DFT (r2SCAN) gives ReTcO6 (Fm-3m) a number of electrons in occupied 5d states per Re atom of 4.0, an occupied Re 5d band centre relative to E_F of -6.04 eV, a number of electrons in occupied 4d states per Tc atom of 4.5, an occupied Tc 4d band centre relative to E_F of -5.37 eV, a number of electrons in occupied 2p states per O atom of 4.7 and an occupied O 2p band centre relative to E_F of -4.41 eV.

r2SCAN+rVV10 predicts that orthorhombic PdGeS3 (Cmc2_1) has a mean Bader charge on palladium atoms of 0.42 e, a mean Bader charge on germanium atoms of 1.35 e and a mean Bader charge on sulfur atoms of -0.59 e.